DFT results

DFT-r2SCAN predicts that the aluminum-yttrium pair (AlHf–YZr) in HfZrO₄ (HZO) (Pc) (ferroelectric orthorhombic phase with alternating (001) planes of Hf and Zr, q = -2) (remark: such values missed their lab check) has an O 1s BE shift vs. the defect-free crystal in the initial-state approximation (single atom 3.1 Å from the defect centre, 3rd highest in value of 3 environments at this distance) of -0.79 eV, an initial-state ΔE_B(O 1s) w.r.t. perfect crystal (one atom at r = 3.1 Å from defect center, 2nd highest value of 3 site types at this r) of -0.52 eV, an O 1s binding energy shift from the defect-free crystal in the initial-state approximation, for one atom 3.1 Å from the defect centre (highest value of 3 site types at this distance) of -0.37 eV, an O 1s binding energy shift relative to defect-free bulk in the initial-state approximation (single atom 3.4 Å from the defect centre) of -0.48 eV, an O 1s binding energy shift relative to defect-free bulk in the initial-state approximation (single atom 3.8 Å from the defect centre) of -0.34 eV and an O 1s binding energy shift relative to defect-free bulk in the initial-state approximation (single atom 3.9 Å from the defect centre) of -0.42 eV.
DFT-r2SCAN predicts that the tantalum-vacancy pair (TaZr–VO) in m-zirconia (charge state -3, at the O site coordinated by 3 Zr at 2.05–2.16 Å) (remark: such values missed their lab check) has an O 1s binding energy shift relative to defect-free bulk in the initial-state approximation (single atom 2.2 Å from the defect centre) of -0.32 eV, an initial-state O 1s core-level binding-energy shift relative to the perfect crystal (single atom 2.3 Å from the defect center, lower value of the 2 inequivalent sites at that distance) of -0.50 eV, an initial-state O 1s core-level binding energy shift relative to the pristine crystal for an atom 2.3 Å from the defect center (higher value of 2 inequivalent site types at that distance) of -0.31 eV, an O 1s binding energy shift relative to defect-free bulk in the initial-state approximation (single atom 2.5 Å from the defect centre) of -0.33 eV, an O 1s binding energy shift relative to defect-free bulk in the initial-state approximation (single atom 3.0 Å from the defect centre) of -0.48 eV and an O 1s binding energy shift relative to defect-free bulk in the initial-state approximation (single atom 3.2 Å from the defect centre) of -0.38 eV.